1. rock salt CNb (0 0 1), slab thickness = 9.0 Å: DFT-PBEsol (remark: doubtful: it includes the strain energy of another functional's geometry) E<sub>surf</sub> 1.71 J/m² [observed: CNb (Fm-3m): mean surface energy = 2.35 J/m²]
2. Ga2SeS [Pmn21], (100) surface, 7.5 Å film: revPBE+D3(BJ) (remark: doubtful: it includes the strain energy of another functional's geometry) E<sub>surf</sub> 0.77 J/m²
3. NbPdSi (0 0 1) [Pnma], slab thickness = 7.4 Å: DFT-PBEsol mean NN distance 2.504 Å, z<sub>max</sub> − z<sub>min</sub> of the slab's atomic positions 5.841 Å, shortest interatomic distance d<sub>min</sub> 2.417 Å
4. F<sub>3</sub>MgNa (0 0 1) [Pnma], slab thickness = 10.7 Å: HSE06@PBE computed electronic band gap 8.12 eV
5. zinc-blende ZnSe [F-43m]: DFT-PBEsol a-axis length 5.630 Å, theoretical density 5.371 g cm⁻³, mean NN distance 2.438 Å, shortest interatomic distance d<sub>min</sub> 2.438 Å [observed: a = 5.67 Å (zincblende, 300 K), density = 5.27 g/cm³ (Irtran 4)]
6. CdSb<sub>2</sub>Sn (11-20) [P3m1], slab thickness = 9.2 Å: optB88-vdW valence band maximum below the vacuum level 4.66 eV
7. C15 Mo<sub>2</sub>Zr [Fd-3m], Nb-for-Mo substitution, x_Nb = 25%: DFT (r2SCAN) electronic density of states near the Fermi level (within about 0.4 eV) 0.735 states/eV per atom
8. Ag: DFT (r2SCAN) (remark: doubtful: the k-mesh, or the interpolation on it, may be too coarse) electronic density of states near the Fermi level (within about 0.4 eV) 0.296 states/eV per atom
9. Mo<sub>3</sub>S<sub>2</sub>Te<sub>6</sub>V [Pmm2], Bi-for-Te substitution (next to 2 Mo and 1 V), x_Bi = 8.33%: rev-vdW-DF2 a-axis length 3.420 Å, cell length b 14.03 Å, lattice parameter c 5.893 Å, average bond length at the dopant site (3 nearest neighbors) 2.888 Å, change in average atomic volume 0.337 %
10. AsCoLi [P4/nmm]: DFT (r2SCAN) a-axis length 3.708 Å, lattice parameter c 6.110 Å
11. ordered Mg<sub>0.5</sub>Zn<sub>0.5</sub>O (0 1 0) [Pmmn], slab thickness = 8.5 Å: revPBE+D3(BJ) electron affinity χ 2.73 eV
12. orthorhombic GeRh (1 0 0), slab thickness = 8.5 Å: DFT (r2SCAN) work function Φ 4.74 eV
13. Heusler InMnNi<sub>2</sub>, neutral Mn-on-Ni antisite defect, 32-atom simulation cell: DFT-PBE electronic density of states near the Fermi level (within about 0.4 eV) 0.736 states/eV per atom, spin polarization P close to the Fermi level -36.40 %, M<sub>tot</sub> per cell 36.96 μ_B, largest single-site spin moment (m<sub>max</sub>) 3.581 μ_B
14. 2H-SZn: DFT-PBE a-axis length 3.851 Å, lattice parameter c 6.315 Å, theoretical density 3.990 g cm⁻³, mean NN distance 2.360 Å, shortest interatomic distance d<sub>min</sub> 2.360 Å [observed: a = 3.819, c = 6.246 Å (wurtzite), density = 4.09 g/cm³ (wurtzite 2H, X-ray density)]
15. Mg5CdO6 [C2/m], (100) surface, 13.9 Å film: PBE+D3 (remark: doubtful: it includes the strain energy of another functional's geometry) E<sub>surf</sub> 2.73 J/m²
16. GeSc<sub>2</sub>Te<sub>4</sub> [I-4m2], Sn-for-Sc substitution (site 2 of 2), on 1 of 10 sublattice sites: DFT-PBE a-axis length 5.942 Å, lattice parameter c 11.83 Å, average bond length at the dopant site (6 nearest neighbors) 3.106 Å, change in average atomic volume 1.387 %
17. BaPbTi2O6 [I4mm], Zr substituting for Ti, 1 in 6: DFT-PBEsol a-axis length 5.613 Å, lattice parameter c 8.233 Å, average bond length at the dopant site (5 nearest neighbors) 2.052 Å, change in average atomic volume 2.235 %
18. willemite-II Si3N4 [I-43d], Al substituting for Si, 8.33% Al: DFT-PBEsol M<sub>tot</sub> per cell 1 μ_B, largest single-site spin moment (m<sub>max</sub>) 0.060 μ_B
19. PSbW (0 1 0) [Cmc2<sub>1</sub>], slab thickness = 12.1 Å: r2SCAN+rVV10 (remark: doubtful: it includes the strain energy of another functional's geometry) E<sub>surf</sub> 1.24 J/m²
20. HgSe (10-10) [P3<sub>2</sub>21], slab thickness = 8.7 Å: DFT-PBE electron affinity χ 4.45 eV
21. N<sub>4</sub>NaScZn<sub>4</sub> (1 0 0) [P2/m], slab thickness = 17.3 Å: r2SCAN+D3(BJ) valence band maximum below the vacuum level 3.75 eV
22. MgZn2Si3N6 [Cm]: PET-OMat-S+D3(BJ) (machine-learned potential) E<sub>f</sub> -0.77 eV/atom
23. Cd<sub>3</sub>Th [P6<sub>3</sub>/mmc]: DFT-PBEsol wavenumber of the lowest-lying optical phonon at the Brillouin zone centre (negative if imaginary) 35.40 cm^-1
24. MoSi2-type Ti<sub>2</sub>Zn, neutral Ti-site vacancy, supercell size: 27 atoms, chemical potential limit: Zn-rich: DFT-PBEsol (remark: doubtful: it includes the strain energy of another functional's geometry) formation enthalpy 2.21 eV
25. Ge<sub>2</sub>Th [I4<sub>1</sub>/amd]: DFT (r2SCAN) electronic density of states near the Fermi level (within about 0.2 eV) 0.518 states/eV per atom
26. anti-CdCl2-type Cs<sub>2</sub>O (11-20) [R-3m], slab thickness = 8.3 Å: DFT (r2SCAN) mean NN distance 2.671 Å, z<sub>max</sub> − z<sub>min</sub> of the slab's atomic positions 6.735 Å, shortest interatomic distance d<sub>min</sub> 2.612 Å
27. N<sub>2</sub>ScY (0 1 0) [C2/m], slab thickness = 8.3 Å: DFT-PBEsol E<sub>surf</sub> 2.53 J/m²
28. Ge<sub>4</sub>Pt (1 0 1) [P4/nbm], slab thickness = 7.6 Å: DFT (r2SCAN) work function Φ 4.47 eV
29. O<sub>4</sub>SiTi [F-43m], Sb-for-Ti substitution, on 1 of 4 sublattice sites: DFT-PBE computed largest energy gap near the Fermi level 1.840 eV, computed energy of the lowest unoccupied state relative to the highest occupied state 0.805 eV
30. MoN<sub>3</sub>W<sub>2</sub> [R32], Cl-for-N substitution, on 1 of 12 sublattice sites: DFT (r2SCAN) a-axis length 5.003 Å, lattice parameter c 8.840 Å, average bond length at the dopant site (6 nearest neighbors) 2.436 Å, change in average atomic volume 4.831 %
31. Ti2PBr [P-6m2], (11-20) surface, 6.7 Å film: DFT-PBE mean NN distance 2.468 Å, z<sub>max</sub> − z<sub>min</sub> of the slab's atomic positions 5.902 Å, shortest interatomic distance d<sub>min</sub> 2.381 Å
32. rutile SnO2 [P42/mnm], (100) surface, 7.2 Å film: PBE+D3(BJ) electron affinity χ 6.73 eV [observed: SnO2 (P42/mnm): electron affinity = 4.3 eV]